First-principles data

HISS run on ScRuGa in Imma finished: average volume per atom = 16.2 Å^3/atom